Calculated properties

crystal & space group & case & method & remark & result & experiment \\
\hline
ordered Sn$_{0.1}$Ge$_{0.9}$ & Imm2, No. 44 & -0.8% axial strain in the [001] direction & PBEsol & - & electronic DOS in a window of about ±0.2 eV centered on the Fermi energy 0.030 states/eV per atom; strain energy 0.431 meV atom⁻¹; tension-positive uniaxial stress -0.641 GPa & - \\
MnS (manganese sulfide) & P6$_{3}$/mmc, No. 194 & at 20 GPa & PBEsol & - & electronic DOS in a window of about ±0.2 eV centered on the Fermi energy 0.447 states/eV per atom; average electron speed at the Fermi level 2.870 10⁵ m/s; maximum atom-resolved spin moment 2.091 Bohr magnetons & MnS (α, Fm-3m) at ambient pressure: ordered moment 5 μB (for Mn, 4.2 K) \\
FeNi$_{2}$O$_{3}$ & P$\bar{3}$m1, No. 164 & - & r2SCAN+rVV10 & not the ground state & electronic DOS in a window of about ±0.2 eV centered on the Fermi energy 0.443 states/eV per atom; spin polarisation in the vicinity of the Fermi level -100 %; maximum atom-resolved spin moment 3.731 Bohr magnetons & - \\
tetragonal SRO & I4/mcm, No. 140 & +1% axial strain in the [110] direction & PW91 & - & electronic DOS in a window of about ±0.2 eV centered on the Fermi energy 0.425 states/eV per atom; spin polarisation in the vicinity of the Fermi level -39.59 %; maximum atom-resolved spin moment 1.296 Bohr magnetons & unstrained SrRuO3 (perovskite, Pnma): ordered moment 1.4 μB (for Ru, neutron diffraction) \\